Relaxed structures from a DFT study of these cases:
- an O vacancy with added NH near the interface of monoclinic HfO2(001) on amorphous SiO2
- an O vacancy near the interface of monoclinic HfO2(001) on amorphous SiO2

They can include metastable forms and reference structures, such as a clean host or a free molecule. Learned potentials proposed many of the starting structures, and made any amorphous part.

A periodic cell (HHf50NO177Si39), relaxed in r2SCAN:
268
Lattice="11.4649 0 0 0.1224 11.5557 0 0 0 26.6217" pbc="T T T"
O 10.502 1.84 0.115
O 0.526 4.084 0.064
O 2.896 8.644 0.105
O 7.95 8.832 0.105
O 3.459 11.329 0.083
O 1.179 6.736 0.22
O 6.192 4.165 0.302
O 2.798 2.306 0.512
O 9.652 5.323 0.513
O 0.606 9.322 0.524
O 7.471 0.263 0.624
Hf 5.699 11.413 0.682
O 5.469 7.019 0.775
Hf 3.557 6.788 0.985
Hf 10.012 9.027 0.983
Hf 0.797 2.246 1.225
Hf 7.791 4.503 1.25
Hf 9.142 0.793 1.408
Hf 4.757 3.2 1.375
Hf 0.147 5.592 1.588
Hf 2.431 10.114 1.552
Hf 6.845 7.997 1.68
O 1.212 0.326 1.772
O 8.341 2.7 1.817
O 3.643 4.899 1.757
O 5.885 9.743 1.892
O 10.653 7.367 2.007
O 5.503 1.463 2.356
O 10.158 10.703 2.408
O 0.942 3.789 2.546
O 7.775 6.182 2.467
O 3.321 8.377 2.578
O 10.841 1.763 2.747
O 8.639 8.687 2.73
O 6.327 4.038 2.827
O 1.718 6.292 2.808
O 3.889 10.989 2.771
O 3.583 2.873 3.234
O 10.346 5.13 3.231
O 8.166 0.573 3.289
O 1.279 9.758 3.279
O 5.922 7.604 3.505
Hf 0.248 0.025 3.66
Hf 7.182 2.317 3.69
Hf 2.658 4.636 3.696
Hf 9.526 6.992 3.72
Hf 4.874 9.376 3.748
Hf 4.01 1.075 4.026
Hf 1.807 7.951 4.13
Hf 8.709 10.322 4.103
Hf 10.896 3.372 4.159
Hf 6.356 5.711 4.175
O 1.972 0.821 4.4
O 8.891 3.051 4.518
O 4.357 5.424 4.469
O 6.695 10.051 4.464
O 11.262 7.575 4.569
O 5.905 1.342 5.035
O 10.587 10.577 5.05
O 1.346 3.663 5.096
O 8.258 5.954 5.12
O 3.687 8.275 5.161
O 11.188 1.496 5.345
O 4.413 10.752 5.345
O 6.642 3.813 5.392
O 2.1 6.109 5.406
O 8.991 8.415 5.389
O 3.638 2.064 5.911
O 1.404 8.99 5.921
O 8.323 11.335 5.933
O 10.536 4.421 5.956
O 5.997 6.625 6.057
Hf 1.632 1.764 6.286
Hf 6.325 10.987 6.294
Hf 8.521 4.086 6.355
Hf 3.966 6.398 6.37
Hf 10.895 8.649 6.351
Hf 9.947 0.445 6.72
Hf 5.364 2.778 6.712
Hf 3.146 9.683 6.739
Hf 0.809 5.105 6.776
Hf 7.739 7.376 6.798
O 2.158 11.461 7.015
O 4.405 4.564 7.115
O 6.772 9.164 7.118
O 9.038 2.277 7.155
O 11.37 6.902 7.252
O 10.927 10.309 7.639
O 6.269 1.077 7.657
O 1.689 3.395 7.695
O 8.62 5.688 7.766
O 4.05 7.99 7.77
O 4.831 10.551 7.928
O 0.148 1.32 7.96
O 7.072 3.655 8.006
O 2.485 5.961 8.025
O 9.393 8.223 8.071
O 8.879 0.113 8.545
O 4.344 2.475 8.539
O 2.05 9.334 8.505
O 11.19 4.76 8.613
O 6.714 7.08 8.691
Hf 7.978 1.918 8.927
Hf 1.126 11.133 8.877
Hf 3.386 4.26 8.95
Hf 5.716 8.849 8.958
Hf 10.279 6.562 9.105
Hf 4.796 0.63 9.255
Hf 0.206 2.953 9.349
Hf 7.183 5.253 9.44
Hf 2.542 7.587 9.449
Hf 9.423 9.859 9.387
O 2.771 0.324 9.593
O 5.154 4.947 9.835
O 7.422 9.578 9.775
O 9.714 2.414 9.914
O 0.563 7.165 9.983
O 11.298 10.169 10.192
O 6.661 0.887 10.261
O 2.079 3.24 10.265
O 9.011 5.496 10.395
O 4.463 7.796 10.394
O 5.156 10.287 10.534
O 0.546 1.084 10.56
O 7.428 3.348 10.558
O 2.878 5.659 10.598
O 9.763 8.027 10.814
O 4.394 1.647 11.037
O 2.148 8.878 11.091
O 11.298 3.948 11.216
O 9.016 10.957 11.191
Hf 2.45 1.284 11.423
O 6.759 6.191 11.515
Hf 4.764 5.966 11.597
Hf 9.278 3.609 11.688
Hf 0.2 8.363 11.737
Hf 7.078 10.516 11.652
Hf 10.558 0.307 11.755
Hf 6.194 2.268 11.81
Hf 3.862 9.521 11.921
Hf 1.572 4.657 11.973
O 2.879 11.165 12.295
O 5.022 3.925 12.414
Hf 8.444 7.078 12.4
O 7.546 8.826 12.442
O 1.51 6.889 12.535
O 11.353 10.208 12.695
N 9.682 1.833 12.814
O 2.54 2.93 12.808
O 7.205 0.734 12.906
O 4.019 7.734 13.001
O 7.54 3.173 13.13
O 9.42 5.072 13.065
O 5.382 10.601 13.098
O 3.333 5.374 13.222
O 10.556 7.222 13.263
O 0.605 0.737 13.37
Si 3.994 3.238 13.504
O 4.81 1.73 13.555
O 0.515 4.833 13.629
Si 2.756 6.856 13.576
Si 8.25 1.802 13.693
H 0.487 1.507 13.943
Si 10.658 5.682 13.947
O 1.58 9.421 14.138
Si 4.951 0.189 14.212
Si 0.552 10.778 14.222
O 8.015 6.884 14.356
O 3.69 11.4 14.915
O 3.865 3.578 15.037
O 10.551 10.542 14.951
O 2.367 7.173 15.113
O 8.101 1.719 15.321
O 6.01 0.266 15.415
O 10.509 5.458 15.55
Si 1.734 8.602 15.556
O 1.263 11.46 15.624
Si 8.099 7.37 15.875
O 9.053 8.674 15.995
O 0.252 8.531 16.171
Si 10.4 9.507 16.18
Si 2.73 11.075 16.158
Si 6.795 1.391 16.263
O 6.63 7.737 16.414
O 5.878 2.722 16.514
Si 4.489 3.572 16.516
O 2.731 9.474 16.482
O 4.656 5.133 16.874
O 8.653 6.311 17.005
Si 10.115 5.639 17.113
O 3.119 0.298 17.461
O 3.346 2.935 17.459
O 10.353 10.305 17.567
O 7.137 0.741 17.703
O 4.426 7.7 17.654
O 11.251 6.579 17.794
Si 5.948 8.275 17.76
O 6.236 9.86 17.811
O 2.402 6.031 18.008
Si 4.006 6.159 17.95
O 10.067 4.362 18.155
Si 2.911 1.648 18.323
Si 6.973 11.015 18.679
O 1.361 1.717 18.75
Si 1.027 6.337 18.803
Si 10.027 10.53 19.118
O 6.507 7.677 19.174
O 4.705 5.731 19.349
O 8.412 10.589 19.31
O 10.646 0.331 19.57
O 3.901 1.614 19.582
Si 10.668 4.265 19.692
O 0.611 5.075 19.726
O 1.257 7.656 19.685
Si 0.306 1.417 19.948
O 5.915 11.317 19.863
O 10.679 9.33 19.998
Si 5.978 6.434 20.06
O 10.944 2.769 20.195
O 7.207 5.418 20.267
Si 0.671 8.871 20.545
O 1.767 10.078 20.476
Si 4.767 0.744 20.624
O 9.671 4.896 20.801
O 1.164 0.949 21.259
O 5.746 1.745 21.417
Si 8.219 5.013 21.465
O 5.417 6.85 21.53
O 3.781 11.508 21.537
Si 2.184 11.185 21.603
O 5.16 4.21 22.005
O 7.686 3.582 22.075
O 0.528 8.433 22.1
Si 6.185 2.994 22.318
Si 5 5.713 22.604
O 8.224 6.188 22.611
O 1.738 10.557 23.05
O 3.516 5.85 23.159
Si 0.752 9.299 23.443
O 6.038 2.431 23.842
O 5.99 5.829 23.88
Si 7.388 6.604 23.956
O 10.791 9.801 23.988
O 7.117 8.168 24.239
O 10.134 0.695 24.335
O 11.201 2.995 24.427
O 1.735 4.605 24.392
O 8.289 10.409 24.504
O 3.529 1.434 24.583
Si 3.225 5.156 24.601
O 1.35 8.37 24.617
O 10.759 5.532 24.754
Si 9.814 10.763 24.817
Si 4.821 2.417 24.884
O 4.183 3.889 24.95
Si 0.335 4.353 25.074
Si 11.089 1.615 25.211
O 8.186 6.031 25.249
Si 7.279 9.405 25.291
O 1.131 1.085 25.669
O 5.952 10.196 25.721
O 3.444 6.197 25.756
Si 9.709 6.235 25.759
Si 2.765 1.101 25.976
O 10.158 7.744 26.005
Si 1.394 8.216 26.215
O 5.243 1.827 26.355
O 9.981 10.774 26.436

A periodic cell (HHf50NO177Si39, charge +1, net moment 1 μB), relaxed in r2SCAN:
268
Lattice="11.4649 0 0 0.1224 11.5557 0 0 0 26.6217" pbc="T T T"
O 10.503 1.837 0.105
O 0.526 4.081 0.056
O 2.904 8.642 0.101
O 7.955 8.832 0.095
O 3.46 11.327 0.077
O 1.191 6.732 0.227
O 6.192 4.16 0.292
O 2.804 2.303 0.507
O 9.657 5.323 0.506
O 0.613 9.318 0.521
O 7.475 0.262 0.614
Hf 5.705 11.409 0.657
O 5.482 7.013 0.763
Hf 3.57 6.786 0.969
Hf 10.018 9.024 0.97
Hf 0.8 2.245 1.21
Hf 7.793 4.504 1.234
Hf 9.147 0.791 1.393
Hf 4.756 3.198 1.36
Hf 2.435 10.113 1.541
Hf 0.149 5.588 1.576
Hf 6.851 8.001 1.664
O 1.212 0.323 1.766
O 8.342 2.701 1.81
O 3.645 4.901 1.754
O 5.884 9.743 1.883
O 10.659 7.367 2.006
O 5.506 1.467 2.352
O 10.162 10.704 2.406
O 0.944 3.788 2.538
O 7.78 6.184 2.458
O 3.323 8.375 2.574
O 10.845 1.765 2.739
O 8.643 8.688 2.723
O 6.33 4.043 2.817
O 1.711 6.289 2.813
O 3.888 10.988 2.769
O 3.584 2.872 3.227
O 10.345 5.127 3.224
O 8.167 0.572 3.279
O 1.281 9.756 3.276
O 5.925 7.605 3.495
Hf 0.252 0.022 3.644
Hf 7.183 2.316 3.669
Hf 2.663 4.636 3.68
Hf 9.53 6.991 3.704
Hf 4.876 9.374 3.732
Hf 4.015 1.075 4.009
Hf 10.899 3.372 4.141
Hf 1.808 7.95 4.115
Hf 8.714 10.324 4.087
Hf 6.359 5.713 4.155
O 1.975 0.825 4.393
O 8.894 3.048 4.515
O 4.359 5.429 4.463
O 6.7 10.05 4.458
O 11.263 7.573 4.571
O 5.907 1.342 5.029
O 10.591 10.574 5.049
O 1.346 3.661 5.09
O 8.258 5.956 5.111
O 3.688 8.274 5.154
O 11.189 1.495 5.34
O 4.414 10.749 5.34
O 6.643 3.816 5.378
O 2.101 6.108 5.406
O 8.993 8.418 5.385
O 3.64 2.065 5.905
O 10.539 4.431 5.945
O 1.409 8.989 5.921
O 8.328 11.346 5.922
O 6 6.634 6.049
Hf 1.637 1.77 6.264
Hf 8.526 4.092 6.329
Hf 10.899 8.655 6.336
Hf 6.331 10.993 6.272
Hf 3.971 6.404 6.351
Hf 9.951 0.445 6.703
Hf 5.365 2.785 6.688
Hf 3.151 9.684 6.721
Hf 0.813 5.104 6.758
Hf 7.738 7.386 6.776
O 2.152 11.46 7.005
O 4.403 4.568 7.102
O 6.784 9.178 7.121
O 9.053 2.285 7.159
O 11.377 6.907 7.259
O 10.929 10.313 7.642
O 6.278 1.087 7.65
O 1.691 3.4 7.689
O 8.622 5.703 7.755
O 4.053 7.998 7.764
O 4.836 10.559 7.921
O 0.148 1.325 7.96
O 7.076 3.666 7.983
O 2.488 5.968 8.025
O 9.397 8.231 8.074
O 8.869 0.111 8.537
O 4.356 2.486 8.532
O 2.055 9.339 8.512
O 11.183 4.753 8.604
O 6.717 7.096 8.68
Hf 7.978 1.922 8.901
Hf 3.39 4.268 8.932
Hf 5.714 8.859 8.944
Hf 1.14 11.143 8.85
Hf 10.293 6.566 9.078
Hf 4.812 0.637 9.228
Hf 0.203 2.949 9.333
Hf 7.178 5.263 9.39
Hf 2.554 7.587 9.435
Hf 9.409 9.865 9.369
O 2.783 0.346 9.566
O 5.163 4.98 9.804
O 7.42 9.581 9.794
O 9.7 2.412 9.936
O 0.573 7.139 9.994
O 11.281 10.211 10.198
O 6.671 0.889 10.261
O 2.07 3.25 10.251
O 9.027 5.45 10.366
O 4.464 7.81 10.381
O 7.406 3.372 10.528
O 5.144 10.296 10.54
O 0.557 1.093 10.568
O 2.894 5.658 10.603
O 9.771 8.007 10.83
O 4.413 1.664 11.014
O 2.14 8.858 11.105
O 11.292 3.948 11.213
O 9.011 10.982 11.193
Hf 2.48 1.314 11.38
O 6.791 6.219 11.505
Hf 9.261 3.724 11.594
Hf 4.791 5.992 11.571
Hf 7.065 10.53 11.649
Hf 10.63 0.166 11.715
Hf 6.193 2.281 11.785
Hf 0.215 8.285 11.757
Hf 3.838 9.543 11.925
Hf 1.577 4.652 11.962
O 2.826 11.188 12.276
O 5.068 3.962 12.386
Hf 8.434 7.116 12.443
O 7.549 8.863 12.478
O 1.539 6.845 12.565
O 11.368 10.125 12.715
N 9.674 1.759 12.834
O 2.568 2.944 12.782
O 7.244 0.756 12.901
O 4.036 7.719 12.975
O 7.617 3.175 13.073
O 9.435 5.06 13.069
O 5.356 10.669 13.093
O 3.372 5.338 13.235
O 10.575 7.195 13.284
O 0.458 0.689 13.444
O 4.863 1.808 13.53
Si 4.005 3.334 13.491
O 0.523 4.793 13.629
Si 2.801 6.829 13.591
Si 8.208 1.814 13.751
H 0.499 1.442 14.048
Si 10.675 5.652 13.964
Si 4.934 0.27 14.202
O 1.606 9.385 14.151
Si 0.532 10.699 14.267
O 8.008 6.873 14.372
O 3.519 0.021 14.883
O 3.859 3.57 15.043
O 10.554 10.39 14.989
O 2.452 7.163 15.129
O 5.997 0.306 15.405
O 8.075 1.769 15.359
O 10.516 5.42 15.558
Si 1.842 8.601 15.582
O 1.246 11.41 15.646
Si 8.11 7.283 15.92
O 9.187 8.477 16.094
Si 2.751 11.121 16.143
Si 6.756 1.413 16.303
O 0.401 8.527 16.284
Si 10.474 9.398 16.265
O 6.665 7.74 16.437
O 2.883 9.517 16.408
O 5.851 2.745 16.545
Si 4.457 3.592 16.534
O 4.624 5.155 16.868
O 8.586 6.136 16.992
Si 10.089 5.559 17.125
O 3.111 0.331 17.459
O 3.315 2.961 17.477
O 4.427 7.712 17.641
O 10.36 10.255 17.607
O 7.114 0.747 17.721
O 11.179 6.552 17.808
Si 5.949 8.281 17.768
O 6.237 9.865 17.805
O 2.369 6.073 17.986
Si 3.979 6.181 17.95
O 10.091 4.278 18.153
Si 2.897 1.667 18.344
Si 6.96 11.012 18.695
O 1.349 1.72 18.772
Si 0.988 6.339 18.791
O 6.495 7.682 19.183
Si 10.017 10.528 19.151
O 4.676 5.749 19.346
O 8.401 10.598 19.319
O 10.635 0.339 19.567
O 3.898 1.621 19.59
Si 10.675 4.241 19.703
O 0.613 5.063 19.713
O 1.204 7.662 19.666
O 5.893 11.305 19.868
Si 0.3 1.409 19.975
Si 5.961 6.434 20.06
O 10.652 9.346 20.06
O 10.951 2.763 20.252
O 7.188 5.412 20.255
O 1.76 10.063 20.485
Si 4.757 0.742 20.633
Si 0.654 8.865 20.563
O 9.66 4.904 20.773
O 1.155 0.928 21.277
O 5.746 1.736 21.419
Si 8.21 5.01 21.447
O 5.41 6.847 21.533
O 3.774 11.502 21.542
Si 2.18 11.167 21.614
O 5.162 4.205 22.002
O 7.689 3.576 22.057
O 0.536 8.406 22.111
Si 6.19 2.99 22.312
Si 5 5.706 22.603
O 8.218 6.181 22.597
O 1.743 10.537 23.062
O 3.514 5.839 23.155
Si 0.757 9.279 23.449
O 6.047 2.431 23.838
O 5.99 5.823 23.879
Si 7.389 6.597 23.944
O 10.797 9.784 23.995
O 7.123 8.162 24.228
O 10.144 0.685 24.324
O 11.194 2.993 24.418
O 1.739 4.589 24.389
O 8.294 10.407 24.496
O 3.535 1.429 24.574
Si 3.226 5.145 24.595
O 1.356 8.348 24.619
O 10.767 5.535 24.747
Si 9.821 10.756 24.809
Si 4.827 2.412 24.875
O 4.187 3.882 24.955
Si 0.335 4.348 25.063
Si 11.09 1.612 25.2
O 8.191 6.027 25.239
Si 7.286 9.399 25.276
O 1.135 1.093 25.667
O 3.446 6.19 25.749
Si 9.713 6.232 25.749
O 5.957 10.188 25.71
Si 2.77 1.1 25.966
O 10.165 7.739 26.005
Si 1.402 8.209 26.214
O 5.247 1.819 26.348
O 9.984 10.773 26.432

A periodic cell (HHf50NO177Si39, charge +1, net moment 1 μB), relaxed in r2SCAN:
268
Lattice="11.4649 0 0 0.1224 11.5557 0 0 0 26.6217" pbc="T T T"
O 10.498 1.835 0.107
O 0.542 4.075 0.051
O 2.895 8.636 0.093
O 7.952 8.837 0.115
O 3.456 11.314 0.089
O 1.184 6.728 0.204
O 6.165 4.152 0.3
O 2.793 2.29 0.514
O 9.662 5.295 0.535
O 0.603 9.309 0.512
O 7.462 0.253 0.627
Hf 5.69 11.4 0.682
O 5.476 7.006 0.761
Hf 3.564 6.776 0.95
Hf 10.012 9.014 0.975
Hf 0.792 2.231 1.217
Hf 7.774 4.49 1.235
Hf 9.137 0.782 1.401
Hf 4.739 3.186 1.376
Hf 2.423 10.096 1.546
Hf 0.15 5.58 1.577
Hf 6.843 7.987 1.676
O 1.205 0.31 1.778
O 8.325 2.688 1.815
O 3.628 4.894 1.754
O 5.875 9.726 1.895
O 10.652 7.353 2.006
O 5.493 1.45 2.367
O 10.151 10.69 2.411
O 0.933 3.772 2.542
O 7.77 6.165 2.463
O 3.313 8.357 2.572
O 10.833 1.747 2.744
O 8.635 8.671 2.729
O 6.316 4.025 2.824
O 1.699 6.275 2.819
O 3.878 10.97 2.775
O 3.564 2.852 3.234
O 10.346 5.113 3.234
O 8.16 0.556 3.291
O 1.268 9.735 3.277
O 5.913 7.582 3.503
Hf 0.236 0.002 3.652
Hf 7.165 2.295 3.68
Hf 2.644 4.618 3.688
Hf 9.518 6.969 3.706
Hf 4.862 9.352 3.742
Hf 3.998 1.054 4.023
Hf 10.882 3.353 4.148
Hf 1.798 7.932 4.123
Hf 8.697 10.303 4.098
Hf 6.343 5.689 4.165
O 1.961 0.79 4.41
O 8.879 3.029 4.519
O 4.345 5.394 4.478
O 6.684 10.033 4.463
O 11.252 7.556 4.569
O 5.891 1.313 5.042
O 1.332 3.634 5.1
O 8.244 5.927 5.117
O 10.578 10.546 5.062
O 3.676 8.244 5.164
O 11.172 1.467 5.346
O 4.397 10.723 5.349
O 6.625 3.782 5.391
O 2.087 6.078 5.416
O 8.975 8.387 5.379
O 3.622 2.045 5.911
O 1.394 8.97 5.927
O 8.313 11.308 5.943
O 10.522 4.392 5.957
O 5.983 6.593 6.06
Hf 1.619 1.738 6.278
Hf 8.508 4.057 6.341
Hf 10.882 8.623 6.334
Hf 6.311 10.965 6.288
Hf 3.956 6.36 6.368
Hf 9.94 0.417 6.717
Hf 5.346 2.749 6.71
Hf 3.14 9.65 6.736
Hf 0.799 5.065 6.77
Hf 7.725 7.35 6.776
O 2.162 11.439 7.038
O 4.392 4.534 7.14
O 6.747 9.128 7.107
O 9.027 2.249 7.166
O 11.346 6.861 7.242
O 6.256 1.053 7.668
O 1.675 3.364 7.71
O 10.917 10.273 7.667
O 8.603 5.664 7.766
O 4.041 7.957 7.778
O 4.817 10.525 7.931
O 0.134 1.291 7.958
O 7.053 3.631 8.001
O 2.471 5.928 8.044
O 9.379 8.199 8.041
O 4.313 2.431 8.546
O 2.041 9.293 8.517
O 8.872 0.081 8.554
O 11.159 4.708 8.615
O 6.7 7.047 8.696
Hf 7.95 1.877 8.911
Hf 5.712 8.819 8.942
Hf 1.13 11.106 8.867
Hf 3.352 4.211 8.963
Hf 10.248 6.514 9.051
Hf 4.762 0.596 9.268
Hf 0.186 2.908 9.36
Hf 7.127 5.215 9.423
Hf 2.548 7.547 9.44
Hf 9.429 9.819 9.36
O 2.757 0.244 9.653
O 7.437 9.565 9.736
O 5.126 4.895 9.865
O 0.552 7.114 9.938
O 9.675 2.361 9.96
O 11.308 10.143 10.25
O 6.639 0.838 10.269
O 2.045 3.183 10.292
O 8.982 5.415 10.393
O 4.453 7.745 10.406
O 0.526 1.025 10.528
O 7.37 3.304 10.54
O 5.173 10.236 10.518
O 2.86 5.6 10.627
O 9.731 7.946 10.741
O 4.36 1.614 11.062
O 2.13 8.849 11.122
O 11.265 3.905 11.238
O 9.025 10.945 11.184
Hf 2.398 1.2 11.49
O 6.739 6.121 11.543
Hf 9.22 3.669 11.606
Hf 4.737 5.906 11.634
Hf 7.08 10.481 11.618
Hf 0.173 8.228 11.665
Hf 10.627 0.175 11.765
Hf 6.164 2.214 11.802
Hf 3.89 9.46 11.902
Hf 1.572 4.585 12.01
Hf 8.434 7.045 12.386
O 7.537 8.773 12.366
O 3.03 11.129 12.361
O 4.997 3.845 12.485
O 1.485 6.844 12.518
O 10.756 9.883 12.688
O 2.534 2.865 12.833
O 7.274 0.717 12.882
N 9.755 1.808 12.961
O 3.999 7.722 13.029
O 0.665 0.583 13.127
O 7.564 3.129 13.077
O 9.374 4.988 13.098
O 5.489 10.526 13.079
O 10.541 7.111 13.177
O 3.299 5.38 13.27
Si 3.987 3.091 13.545
O 4.772 1.585 13.606
H 10.521 2.104 13.562
O 0.488 4.77 13.647
Si 2.713 6.865 13.576
Si 8.223 1.787 13.732
Si 10.626 5.617 13.945
Si 5.015 0.04 14.245
O 1.412 9.733 14.163
O 8.101 6.964 14.359
Si 0.772 11.249 14.464
O 2.201 7.357 15.033
O 3.889 10.97 15.025
O 10.727 11.011 15.035
O 3.837 3.49 15.056
O 8.121 1.74 15.35
O 6.095 0.241 15.413
O 10.449 5.433 15.545
Si 1.495 8.738 15.493
O 8.864 9.165 15.614
O 1.498 0.358 15.673
Si 8.192 7.676 15.786
O 11.421 8.626 15.94
Si 10.276 9.792 16.036
Si 6.815 1.383 16.294
Si 2.884 11.071 16.271
O 6.717 7.807 16.408
O 5.899 2.712 16.494
Si 4.513 3.564 16.511
O 2.372 9.554 16.591
O 4.708 5.138 16.782
O 9.021 6.917 16.982
Si 10.261 5.889 17.089
O 3.4 0.277 17.522
O 3.412 2.939 17.505
O 10.249 10.392 17.514
O 0.142 6.625 17.604
O 7.149 0.763 17.744
O 4.529 7.702 17.658
Si 6.045 8.297 17.78
O 6.281 9.886 17.846
Si 4.17 6.139 17.942
O 2.593 5.976 18.13
O 10.023 4.708 18.214
Si 3.032 1.631 18.361
O 1.461 1.58 18.697
Si 6.991 11.04 18.734
Si 1.197 6.394 18.801
Si 10.037 10.575 19.099
O 6.632 7.69 19.177
O 4.964 5.655 19.262
O 8.433 10.628 19.367
O 10.671 0.368 19.544
O 1.38 7.745 19.647
O 3.968 1.679 19.656
Si 10.709 4.394 19.687
O 0.641 5.212 19.748
Si 0.353 1.45 19.88
O 10.746 9.352 19.895
O 5.913 11.318 19.902
O 11.032 2.845 19.956
Si 6.134 6.429 20.059
O 7.38 5.455 20.321
Si 0.731 8.933 20.503
O 1.79 10.171 20.466
Si 4.804 0.767 20.689
O 9.789 4.855 20.935
O 1.162 1.035 21.244
O 5.832 1.72 21.476
O 5.468 6.826 21.492
O 3.658 0.015 21.587
Si 8.322 5.008 21.558
Si 2.176 11.266 21.617
O 5.219 4.195 21.981
O 7.745 3.584 22.141
O 0.548 8.49 22.053
Si 6.242 2.994 22.358
Si 5.035 5.697 22.571
O 8.295 6.177 22.705
O 1.7 10.62 23.048
O 3.543 5.827 23.112
Si 0.745 9.329 23.421
O 6.056 2.454 23.883
O 6 5.816 23.866
Si 7.393 6.588 24.005
O 10.771 9.789 23.974
O 10.133 0.688 24.332
O 7.119 8.154 24.266
O 11.236 2.977 24.414
O 1.715 4.665 24.363
O 8.277 10.409 24.508
O 3.532 1.419 24.584
Si 3.224 5.163 24.563
O 1.349 8.394 24.594
O 10.715 5.495 24.757
Si 9.807 10.757 24.811
Si 4.813 2.416 24.893
O 4.149 3.878 24.938
Si 0.336 4.349 25.061
Si 11.094 1.604 25.205
O 8.146 6.013 25.33
Si 7.277 9.403 25.3
O 1.13 1.066 25.678
O 3.46 6.208 25.716
O 5.944 10.185 25.727
Si 9.694 6.207 25.781
Si 2.766 1.085 25.975
O 10.148 7.718 26.011
Si 1.394 8.211 26.192
O 5.227 1.817 26.365
O 9.979 10.765 26.432
